{"formula": "In4Sn4BiSb3", "sg": "P-43m", "xc": "DFT-HSE06", "calculated electronic band gap [eV]": 0.00}
{"formula": "NaSr2AcTe2Se2", "sg": "P2/m", "case": "+1% axial strain in the [010] direction", "xc": "optB86b-vdW", "calculated electronic band gap [eV]": 1.34}